First-principles data

Bi6TcO12 (space group P-1, no. 2) by DFT-r2SCAN => electron mass (along b) 0.65 m_e, electron mass (at 3° from the normal to the bc plane) 11 m_e, electron mass (at 8° from c) 40 m_e
Sr2CoCmO6 (space group P-1, no. 2) by r2SCAN+U => electron mass (at 2° from [01−1]) 0.21 m_e, electron mass (along [1−1−1]) 3.4 m_e, electron mass (at 18° from the normal to the bc plane) 3.6 m_e
Ca2ZrSi4O12 (space group P21/m) by DFT-r2SCAN => electron mass (along b) 2.9 m_e, electron mass (at 13° from the normal to the ab plane) 2.9 m_e, electron mass (at 13° from a) 4.2 m_e
K3LiMg2Cl8 (space group P-3m1, no. 164) by r2SCAN+rVV10 => electron mass (in the ab plane) 0.47 m_e, electron mass (along c) 0.45 m_e
Li2BaP2O7 (space group C2/c, no. 15) by DFT-r2SCAN => electron mass (at 8° from a) 0.51 m_e, electron mass (along b) 0.54 m_e, electron mass (at 8° from the normal to the ab plane) 0.57 m_e
ordered Hf0.75Zr0.25S2 (space group R-3m, no. 166) by r2SCAN+rVV10 => electron mass (in the ab plane) 0.48 m_e, electron mass (along c) 0.92 m_e
MgMn2Si4O12 (space group C2, no. 5) by r2SCAN+U => electron mass (along a) 0.80 m_e, electron mass (along b) 1.0 m_e
Cu3Zn3(AsO4)4 (space group P21/c, no. 14) by DFT-r2SCAN => electron mass (along b) 37 m_e, electron mass (normal to the ab plane) 49 m_e